optB88-vdW//rev-vdW-DF2 predicts that splitting of RuCl₂(CO)₂* into RuCl₂(CO)* and CO* on the (0001) face of ruthenium with preadsorbed iodine at 4.9 × 10¹⁴ cm⁻² (A = 1.02 nm²) (remark: the same calculation in rev-vdW-DF2 missed its lab check on clean surfaces' barriers; the barrier may be too low, as DFT didn't follow the whole path) has a transition-state energy relative to the adsorbed reactant of 0.79 eV and a reverse activation energy relative to the separately adsorbed products of 1.91 eV.
RPBE//rev-vdW-DF2 predicts that Mo(321): cyclo[C(CH₂CH₃)CH₂CH₂CH₂CHCH]* → cyclo[C(CH₂CH₃)CH₂CH₂CHCHCH]* + H* has a transition-state energy relative to the adsorbed reactant of 0.94 eV.